Simulation summary

According to r²SCAN, tetragonal NdDyMg₂ (P4/mmm) (remark: 4f levels left out) has a computed band gap of 0.00 eV.
Experiment gives CrF2 (distorted rutile, P21/c) an ordered moment of 4 μB (for Cr). At the r2SCAN+U level, orthorhombic CrF₂ (Cmce) shows a largest atomic moment of 2.91 μB, a magnetisation of 0.00 T and a lead of parallel spins over the best other order of -108 meV per magnetic atom.
At the r2SCANh level, RbKNb2O6 (P4/mmm) (no spin) shows a volume of 12.8 Å³/atom.
According to GGA-PBE, monoclinic LaNi₂Sn₂ (P2₁/m) has a magnetic moment of 0.00 μB/atom.
According to r²SCAN, SrB2O3F2 (P212121) has a formation energy of -3.19 eV/atom.
According to r2SCAN+rVV10, orthorhombic TlCu₂F₇ (Imma) has a density of 6.00 g/cm³, an energy above competing phases of 68 meV/atom and a cohesive energy of 3.55 eV/atom.
At the HSE level, monoclinic SrAlTaO₅ (C2/c) shows a computed least direct gap of 6.14 eV, a density of 6.01 g/cm³ and an energy above competing phases of 112 meV/atom.
According to r2SCAN+U, monoclinic CaFe₃O₆ (C2/m) has a magnetic moment of 0.40 μB/atom.
Experimentally, KBO2 (R-3c) has a formation enthalpy of -981.6 kJ/mol (298.15 K). At the HSE level, KBO2 (I-42d) shows a formation energy of -2.11 eV/atom.
According to r²SCAN, LiRh2Si2 (P4/mbm) has a shear modulus of 76 GPa and a Young's modulus of 201 GPa.
According to r²SCAN, 1T-CrTe₂ has a computed band gap of 0.00 eV.
According to GGA-PBE, tetragonal Ho₃Al₂ (P4₂/mnm) has a bulk modulus of 61 GPa.
At the r2SCAN with spin-orbit coupling level, half-Heusler ZrRhBi shows a valley splitting of the valence edge in r2SCAN of 0.000 meV.
According to r2SCAN+rVV10, rhombohedral NaAlS₂ (R-3m) has a density of 2.68 g/cm³, an energy above competing phases of 17 meV/atom and a cohesive energy of 4.15 eV/atom.
At the r²SCAN level, tetragonal VNi₅Be₂ (P4/mmm) shows a magnetic moment of 0.13 μB/atom.
At the a learned potential, which relaxed it where DFT didn't level, monoclinic B₇Se₂ (C2/m) shows a volume, as a learned potential alone relaxes it of 10.84 Å³ per atom, a formation energy, as a learned potential alone relaxes it of -0.055 eV per atom and an energy above rivals, as a learned potential alone relaxes it of 85 meV per atom.
According to r²SCAN, monoclinic Ag₂TeI₆ (Cc) has a computed least direct gap of 1.47 eV.
At the r²SCAN level, Zr2Ni2In (P4/mbm) shows a formation energy of -0.55 eV/atom.
At the r2SCAN+rVV10 level, tetragonal BiCu₂I₅ (I4/m) shows a magnetic moment of 0.00 μB/atom.
According to r²SCAN, cubic Sr₃Mg₃Sb₄ (I-43d) has a computed band gap of 1.15 eV.
At the HSE level, tetragonal MgV₂H₆ (I4/mmm) shows a density of 3.41 g/cm³.
At the r²SCAN level, rhombohedral RbZnP₃O₉ (R3) shows a magnetic moment of 0.00 μB/atom.
At the GGA-PBE level, monoclinic NaB₂F₇ (C2/c) shows a computed least direct gap of 7.95 eV.
According to r2SCAN+rVV10, triclinic Hg₃CrO₆ (P-1) has a density of 8.55 g/cm³, an energy above competing phases of -36 meV/atom and a cohesive energy of 3.33 eV/atom.